At the PBE+D2 level, MgS$_{6}$Zn$_{5}$ (No. 25) (remark: doubtful: it includes the strain energy of another functional's geometry) shows an energy of formation of -0.9 eV per atom.
According to PBEsol, MoRu$_{2}$Ti (No. 123) has an energy of formation of -0.3 eV per atom.
According to AM05, Ge$_{7}$Si$_{4}$Sn$_{3}$ (No. 160) (43% unlike-species pairs, R3m ordering) has an energy of formation of 0.1 eV per atom.
At the PBEsol level, BiGaSe$_{2}$Te (No. 160) (remark: doubtful: it includes the strain energy of another functional's geometry) shows an energy of formation of -0.3 eV per atom.